DFT results

crystal & space group & system & method & remark & result \\
\hline
ZrSiO4 & I41/amd, No. 141 & hydrogen–hydrogen complex (H_i–H_i), charge -1, spin 1/2, about C1 symmetry, nucleus: O with 1 Si at 1.61 Å and 2 Zr at 2.18 to 2.19 Å, 2.19 Å from the atom with the most spin & hybrid DFT (HSE06) & this charge is never the stable one & local p-channel spin population (PAW-sphere projection) 0.002 electrons \\
zircon-type HfSiO4 & - & tantalum at an interstitial site (Ta_i) & r²SCAN with HSE06 band edges & a lower state may be missing; spin-orbit coupling matters here, and is left out; less sure for a partly filled d or f shell; an unsure finite-size correction; the host's gap may be too narrow & transition level ε(4-/5-) measured from the VBM 6.53 eV; transition level ε(4-/5-) measured down from the CBM 0.72 eV \\
an interstitial O2 molecule in amorphous In-Zn oxide (In:Zn = 1:2) & - & mean over sites beside voids & HISS & a learned potential made the glass; not checked against measurements, and a related check on crystals missed & correlation energy U 0.67 eV \\
HfAl3 & I4/mmm, No. 139 & free-standing (112) nanofilm (thickness 1.88 nm), D022 structure, 8 atomic planes, 300 K, transport direction [1-10] & PBEsol on rescaled r²SCAN geometries & not checked against measurements & width-normalised ballistic conductance for a chemical potential shift of -0.2 eV 7.86 G₀/nm; width-normalised ballistic conductance for a chemical potential shift of -0.1 eV 7.26 G₀/nm; width-normalised ballistic conductance for a chemical potential shift of +0.1 eV 7.41 G₀/nm; width-normalised ballistic conductance for a chemical potential shift of +0.2 eV 6.76 G₀/nm \\
bixbyite In2O3 & - & zinc dopant on an indium site (ZnIn), on In bonded to 6 O at 2.19 Å on average, magnetization 1 μB per cell at charge 0 and 0 μB per cell at charge -1, not the lowest-energy form at charge 0 & HISS & the same atoms are lower as another defect; such values missed their lab check & Franck–Condon energy EFC in final charge state 0, from the ground-state geometry of initial charge state -1 0.95 eV; SHR in charge state 0, from the geometry of charge state -1 30; effective harmonic phonon energy of the q = 0 potential energy curve in the 0/-1 configuration coordinate diagram 27 meV; Franck–Condon energy EFC in final charge state -1, from the ground-state geometry of initial charge state 0 1.52 eV; SHR in charge state -1, from the geometry of charge state 0 41; effective harmonic phonon energy of the q = -1 potential energy curve in the 0/-1 configuration coordinate diagram 34 meV \\
wurtzite AlN & P63mc, No. 186 & molybdenum dopant on an aluminum site (MoAl), charge +1, spin 1, about C3v symmetry, nucleus: Al with 4 N at 1.89 to 1.91 Å, 3.22 Å from the atom with the most spin, mean of 3 alike & r²SCAN on HSE06 geometries & - & aluminum-27 nuclear quadrupole coupling eQV_zz/h 1.89 MHz; spin density integrated over the atom's Voronoi cell 0.010 electrons \\
Sn at the Ru(0001)/bilayer graphene coincidence interface & - & substituting for Ru 1.2 Å from the interface plane, one solute atom per 0.82 nm², matched at 13:16 surface cells, rotated by 13.9°, graphene strained by -1% and -1% & r²SCAN+rVV10 & not checked against measurements; an idealized interface, with no sites tried inside the graphene & E_seg relative to a substitutional site in bulk Ru (negative if bound) -1.40 eV \\
surface step P(CH3)3* → P(CH3)2* + CH3* on aluminum/copper-terminated η2-CuAl(001), cell axes b < c < a & - & - & optB88-vdW//rev-vdW-DF2 & not checked against measurements & reaction energy with each species adsorbed separately -0.68 eV \\
beta-Si3N4 & P63/m, No. 176 & hydrogen–hydrogen complex (H_i–H_i), net magnetization 1 μB (q = -1), 0 μB (q = -2), metastable geometry for q = -2 & DFT (r2SCAN) & one charge is never the lowest (negative U); the pair isn't bound at some charges; from an extrapolated curve; such values missed their lab check & Franck–Condon energy EFC in final charge state -2, from the ground-state geometry of initial charge state -1 1.46 eV; SHR in charge state -2, from the geometry of charge state -1 26 \\
bare Cu(111) plus 9.1 Cl/nm² & - & one impact of a neutral 15 eV Ar atom, normal incidence, aimed 0.1 Å from the middle of the widest gap between the top atoms, path passing 0.09 Å from Cu 0.5 Å below the top and 1.39 Å from Cu 2.5 Å below the top, slab at 0 K & r²SCAN molecular dynamics & not checked against measurements; one trajectory, not a mean & KE of reflected Ar 2.54 eV; retained energy fraction of reflected Ar 16.9 %; polar emission angle of reflected argon, measured from the target normal 1 °; deflection angle of the reflected Ar from its incoming direction 179 ° \\
α-cristobalite SiO2(101) surface with 4.9 single silanol groups/nm² & - & reaction O-Si(SiCl3)Cl2* + H2O → O-SiCl2(OH)* + SiHCl3 (co-reactant's ligand exchange; following O-H* + Si2Cl6 → O-Si(SiCl3)Cl2* + HCl; the grafted Si is bonded to one O of the surface; SiCl3 = trichlorosilyl), slab area 1.63 nm² per cell & transition-state theory on HSE06-D3(BJ)//r²SCAN+rVV10 with a ωB97M-V cluster correction & r2SCAN+rVV10 missed its lab check on barriers; a higher saddle may lie on the way; other bonds change too & decadic logarithm of the unimolecular rate constant (s⁻¹) for reaction of the adsorbed complex at 300 °C -2.6; decadic logarithm of the unimolecular rate constant (s⁻¹) for reaction of the adsorbed complex at 400 °C -0.4 \\
sapphire (Al2O3) & - & zirconium–hydrogen complex (Zr_Al–H_i), charge -2, spin 1, about C3 symmetry, nucleus: Al with 6 O at 1.83 to 2.02 Å, 3.44 Å from the atom with the most spin, mean of 3 alike & hybrid DFT (HSE06) & the isotropic part lacks core polarization & smallest-magnitude principal component of A(²⁷Al) 5.06 MHz; intermediate-magnitude principal component of A(²⁷Al) 5.38 MHz; ²⁷Al principal hyperfine constant Aii (largest in magnitude) 6.76 MHz \\
Al adatom on W(211) & - & - & transition-state theory on r²SCAN+rVV10 with PBEsol's prefactor & this method missed its lab check on barriers; the program warned about an electronic state; the slab's magnetism may be an artefact; the prefactor is assumed, and may be tenfold off & atomic exchange rate per path, adatom with surface atom, at 25 °C 9.1e-29 s⁻¹; atomic exchange rate per path, adatom with surface atom, at 100 °C 1.4e-20 s⁻¹; atomic exchange rate per path, adatom with surface atom, at 250 °C 2.9e-11 s⁻¹; atomic exchange rate per path, adatom with surface atom, at 400 °C 4.2e-06 s⁻¹ \\
AlTi2C & P63/mmc, No. 194 & interstitial cadmium diffusion & PBEsol on r²SCAN geometries & not checked against measurements & migration barrier within the (001) plane 0.15 eV; transition-state solution energy of Cd, highest saddle, vs. elemental bulk Cd 1.67 eV \\
V_O with 2 added H near the a-SiO2/a-InGaZnO4 interface & - & 0.7 Å from interface 2 on the amorphous InGaZnO4 side & hybrid DFT (HSE06) & one site in one model; includes a wider rearrangement of the stack; an unsure charge correction; a lower structure may be missing; the passivant doesn't stay bonded at the defect; binding against interstitial H probably comes from the glass's unlike sites, not an attraction; not checked against measurements & binding energy (positive if bound) relative to 2 separate atoms of interstitial H 4.1 Å into the amorphous SiO2, Fermi level at mid-gap of amorphous InGaZnO4 1.68 eV \\
monoclinic (P21/c) Hf0.5Zr0.5O2 with La on 3.12% of the cation sites and H on 1.56% of the anion sites & - & stress-free, one quasi-random Zr16Hf15LaO63H cell & r²SCAN+rVV10 & - & ECN of O 3.4; mean bond length at O sites 2.139 Å; ECN of H 2.9; mean bond length at H sites 2.076 Å \\
Al2Pt & Fm-3m, No. 225 & vacancy-assisted potassium migration, substitutional on the Al site, paired with V_Al & DFT (r2SCAN) & this method missed its lab check & Ea for diffusion at constant cv 0.12 eV \\
amorphous indium gallium zinc oxide with an atomic ratio of In:Ga:Zn = 2:3:1 & - & O atom (neighbours Ga at 1.76 Å (which has 3 O), In at 2.06 Å (6 O), Zn at 2.17 Å (5 O); 3.11 Å from the defect) at an O vacancy (charge +2; the missing O was bonded to 2 In and 2 Ga; nearest metals Ga at 2.4 Å, In at 2.5 Å, Ga at 2.6 Å, In at 2.9 Å and In at 3.6 Å) & LAK with a full core hole on r²SCAN geometries & such values missed their lab check; a learned potential made the glass & O K-edge absorption onset shift relative to the same atom without the defect -1.65 eV; centre-of-gravity shift of the O K-edge absorption spectrum with respect to the same atom in the defect-free cell -0.18 eV \\
layered hexagonal GaN doped with 8.33 cat% In, held flat & - & epitaxially strained to the (0001) plane of the wurtzite phase at -2% biaxial strain, single Ga44In4N48 SQS & DFT-LDA & the same calculation in HSE06 missed its lab check & computed Eg (counting any defect levels) 1.86 eV \\
4H-SiC & - & sulfur–scandium complex (SC–ScSi), 4H polytype, +1 charge state, at the C site with 4 Si neighbors at 1.89 Å and the Si site with 4 C neighbors at 1.88–1.89 Å & DFT (r2SCAN) & - & 3-atom average of the C net atomic charge (Bader) at 2.4 Å from the defect center -2.61 e; 3-atom average of the Si net atomic charge (Bader) at 2.9 Å from the defect center 2.71 e; 4-atom average of the C net atomic charge (Bader) at 3.4 Å from the defect center -2.73 e; QTAIM charge of a single C atom 3.6 Å away from the defect centre -2.65 e; 3-atom average of the Si net atomic charge (Bader) at 3.7 Å from the defect center 2.71 e; QTAIM charge of a single Si atom 4.5 Å away from the defect centre 2.73 e \\
splitting of chemisorbed N(CH3)2 into adsorbed CH3NCH2 and a hydrogen adatom on Si-terminated Mo5Si3(110) & - & - & optB88-vdW//rev-vdW-DF2 & not checked against measurements & reaction energy with each species adsorbed separately -0.23 eV \\
monoclinic HfO2 & P21/c, No. 14 & scandium–scandium complex (ScHf–ScHf), charge -1, spin 1/2, about C1 symmetry, nucleus: O with 2 Hf at 2.03 to 2.11 Å and 1 Sc at 2.06 Å, 2.81 Å from the atom with the most spin & hybrid DFT (HSE06) & this charge is never the stable one & local p-channel spin population (PAW-sphere projection) 0.033 electrons \\
the reaction SiCl* → Cl* + Si* on Ni-terminated δ-Ni2Si(100) (axes b < a < c) precovered with 15.3 Si per nm² & - & 1.05 nm² cell & harmonic transition-state theory on rev-vdW-DF2 & this method missed its lab check on clean surfaces' barriers; the barrier may be too high, as the path starts above the reactants' lowest state & log10 of the reverse rate constant in s⁻¹ at 300 °C, per site at unit coverages 5.6 \\
zinc-blende GaAs & F-43m, No. 216 & nitrogen–selenium complex (NAs–SeAs), charge state +1 & DFT (r2SCAN) & such values missed their lab check; one k-point can split like atoms by about 0.3 eV & initial-state As 3d BE shift vs. the perfect crystal (avg. of 2 atoms, 3.4 Å from defect center) 0.27 eV; As 3d binding energy shift relative to defect-free bulk in the initial-state approximation (single atom 4.4 Å from the defect centre) 0.18 eV; initial-state As 3d BE shift vs. the perfect crystal (avg. of 4 atoms, 5.2 Å from defect center) 0.16 eV \\